Simulation summary

1. orthorhombic PH2F3 in Imm2, No. 44: HSE06 calculated energy band gap 8.13 eV
2. trigonal NiAs2O6 in P-31m, No. 162: r2SCAN+U net magnetic moment μ 0.00 Bohr magnetons per atom
3. FeCoNiCu in Pmmm: GGA-PBEsol electrical resistivity due to phonon scattering at 300 K along the least resistive direction 2.88 uOhm cm, mean spin polarization of the phonon-limited electrical conductivity 92 %, abs(mean current spin polarization), e–ph scattering only 92 %, highest spin polarisation of the phonon-limited conductivity along any direction 95 %
4. tetragonal BeMg3Se4 in I-42m, No. 121, temperature: 300: Boltzmann equation in r2SCAN+rVV10 r²SCAN+rVV10 κl,avg at T = 300 K 17.9 W m⁻¹ K⁻¹, lowest directional κL at 300 K (r2SCAN, phonon BTE) 16.52 W m⁻¹ K⁻¹, ratio of maximum to minimum directional lattice thermal conductivity at 300 K from the Boltzmann transport equation with the r2SCAN functional 1.12, mean phonon Γ/ω at 300 K (r2SCAN BTE) 0.71 %, Wigner coherence term as a fraction of the total lattice thermal conductivity at 300 K (r2SCAN, Boltzmann transport) 0.61 %
5. cristobalite-type BPO4 in I-4, temperature: 300: r²SCAN lattice thermal conductivity κL in the c direction at 300 K from the phonon BTE with the r2SCAN functional 49.10 W m⁻¹ K⁻¹
6. B8 BaO: r²SCAN E_f -2.74 eV/atom; vs measured: BaO (Fm-3m): formation enthalpy = -553.5 kJ/mol
7. trigonal TaSi2P4 in P-3m1, No. 164: r2SCAN+D4 ρ_calc 4.47 g/cm³, energy relative to the most stable decomposition products 85 meV/atom, DOS at EF 0.36 per eV per atom
8. Co3Pt in Pm-3m: r²SCAN compression modulus 207 GPa
9. MgO in Fm-3m, temperature: 300: Boltzmann equation in r2SCAN average lattice thermal conductivity at 300 K from the Boltzmann transport equation with r2SCAN 58.16 W m⁻¹ K⁻¹, lattice thermal conductivity along the least conductive direction at 300 K (r2SCAN) 58.2 W m⁻¹ K⁻¹, ratio of maximum to minimum directional lattice thermal conductivity at 300 K from the Boltzmann transport equation with the r2SCAN functional 1.00, mean phonon Γ/ω at 300 K (r2SCAN BTE) 0.72 %, Wigner coherence term as a fraction of the total lattice thermal conductivity at 300 K (r2SCAN, Boltzmann transport) 0.40 %; vs measured: thermal conductivity = 38 W/(m K) (ceramic, 298 K)
10. tetragonal GaTe in I4/mcm, No. 140, (110) face: r2SCAN+rVV10 valence band maximum below the vacuum level 4.58 eV; vs measured: GaTe (C2/m): ionisation energy = 4.95 eV
11. rhombohedral ScAgSe2 in R-3m, No. 166: r²SCAN cell volume per atom 22.0 Å³/atom
12. Ba2Gd2Cu2Ti2O11 in Pmc21: r2SCAN+U compression modulus 135 GPa
13. tetragonal AlMg2CuTe4 in I-42m, No. 121: HSE06 calculated direct gap Eg^dir 2.54 eV
14. rhombohedral Re2Cr3C4 in R3m, No. 160, (0001) face, ISPIN = 1: GGA-PBEsol WF 4.61 eV
15. Tl2HgSnTe4 in I-42m: r2SCAN+rVV10 shear modulus μ 15 GPa, modulus of elasticity 37 GPa
16. MoO3-II in P21/m, (001) surface: r2SCAN+D4 valence band maximum below the vacuum level 8.88 eV; vs measured: MoO3 (Pnma): ionisation energy = 9.5 eV